Computed values

With DFT-r2SCAN, we obtain for a Zr-for-Ga substitution (ZrGa) in monoclinic Ga2O3 (octahedral Ga site, +1 charge state) an on-site force constant of Zr (softest direction) of 18.8 eV/Å², an on-site force constant of Zr (intermediate direction) of 24.6 eV/Å² and an on-site force constant of Zr (stiffest direction) of 29.1 eV/Å².